Simulation summary

KAgBr4 (I4/mcm, no. 140)
functional: r²SCAN+rVV10
total magnetic moment per atom: 0.0 μ_B/atom

LaCd2SbO6 (P21, no. 4)
functional: r²SCAN
total magnetic moment per atom: 0.0 μ_B/atom

Ga3AsP2 (I-4m2, no. 119)
functional: r²SCAN
total magnetic moment per atom: 0.0 μ_B/atom

Rb2Li2ZrTe4 (P42/mcm, no. 132)
functional: r²SCAN
total magnetic moment per atom: 0.0 μ_B/atom

Pr2Rh2Cd (P4/mbm)
functional: r²SCAN+rVV10
remark: 4f moments left out
total magnetic moment per atom: 0.0 μ_B/atom

orthorhombic PdSi
functional: r²SCAN
total magnetic moment per atom: 0.0 μ_B/atom

NdTaO4 (P21/c)
functional: GGA-PBEsol
remark: 4f moments left out
total magnetic moment per atom: 0.0 μ_B/atom

ScNbMo2Ga (P4/nmm, no. 129)
functional: r²SCAN
remark: the magnetic order is undecided
total magnetic moment per atom: 0.0 μ_B/atom

YMgIn (P-62m, no. 189)
functional: r²SCAN
total magnetic moment per atom: 0.0 μ_B/atom

YCr2Si2C (P4/mmm, no. 123)
functional: r²SCAN
total magnetic moment per atom: 0.0 μ_B/atom

ScTiTaO6 (P21/c, no. 14)
functional: r²SCAN
total magnetic moment per atom: 0.0 μ_B/atom

CsNbO2F2 (P31m, no. 157)
functional: r²SCAN
total magnetic moment per atom: 0.0 μ_B/atom

LiCuAl2 (Fm-3m, no. 225)
functional: r²SCAN
total magnetic moment per atom: 0.0 μ_B/atom

tetragonal GeP (I4mm)
functional: GGA-PBEsol
total magnetic moment per atom: 0.0 μ_B/atom

Hf2NbN3 (R3m, no. 160)
functional: r²SCAN
total magnetic moment per atom: 0.0 μ_B/atom

Li3SnSb3Te7 (R3, no. 146)
functional: r²SCAN+rVV10
total magnetic moment per atom: 0.0 μ_B/atom

Th2BeAlSi2 (P-6m2, no. 187)
functional: r²SCAN
total magnetic moment per atom: 0.0 μ_B/atom

TcNiIr (Cmcm, no. 63)
functional: r²SCAN
total magnetic moment per atom: 0.0 μ_B/atom

LiClF2 (C2, no. 5)
functional: r²SCAN+rVV10
total magnetic moment per atom: 0.0 μ_B/atom

β-PtAl
functional: r²SCAN+rVV10
total magnetic moment per atom: 0.0 μ_B/atom

BeH2 (I-42d)
functional: r²SCAN
total magnetic moment per atom: 0.0 μ_B/atom

BaSrHfZrO6 (P4mm, no. 99)
functional: r²SCAN+rVV10
total magnetic moment per atom: 0.0 μ_B/atom

Ag2CdGeS4 (Pmn21, no. 31)
functional: r²SCAN
total magnetic moment per atom: 0.0 μ_B/atom

Rb2Hg3Cl4 (I4/mmm, no. 139)
functional: r²SCAN
total magnetic moment per atom: 0.0 μ_B/atom